r2SCAN0 predicts that BeHBO3 (P1) has a theoretical minimum vertical gap between the valence and conduction bands of 10.23 eV, a calculated density of 2.81 g/cm^3 and an energy relative to the most stable decomposition products of 55 meV per atom.